Within r²SCAN+rVV10, (111)-oriented polar orthorhombic Hf0.5Zr0.5O2 (space group Pca2_1) between short-circuited (0001)-oriented ruthenium electrodes (6 cation planes thick, ordered alloy, hcp Ru strained to fit the film, abrupt single-domain model, polarization counted from cubic fluorite, with 1/4 O added for each outermost cation at its top interface, polarized toward the top interface, at the interface that the polarization points toward) (remark: not checked against measurements) is found to have an areal density of contacts from the film's O to the electrode's Ru of 13.3 per nm², a shortest length of contacts from the film's O to the electrode's Ru of 2.10 Å, a mean length of contacts from the film's O to the electrode's Ru of 2.17 Å, an areal density of contacts from the film's Hf to the electrode's Ru of 15.5 per nm², a shortest length of contacts from the film's Hf to the electrode's Ru of 2.85 Å and a mean length of contacts from the film's Hf to the electrode's Ru of 3.44 Å.
a P4mm BaTiO3(001) ferroelectric capacitor with RuO2-terminated SrRuO3(001) top and bottom electrodes in short circuit (25 cation planes thick, ending in BaO, cubic perovskite SrRuO3 strained to fit the film, abrupt single-domain model, at the interface that the polarization points away from) was studied in r²SCAN+rVV10 (remark: not checked against measurements), where its areal density of contacts from the film's O to the electrode's Ru equals 6.4 per nm², its shortest length of contacts from the film's O to the electrode's Ru equals 1.96 Å, its mean length of contacts from the film's O to the electrode's Ru equals 1.96 Å, its areal density of contacts from the film's Ba to the electrode's O equals 25.4 per nm², its shortest length of contacts from the film's Ba to the electrode's O equals 2.89 Å and its mean length of contacts from the film's Ba to the electrode's O equals 2.89 Å.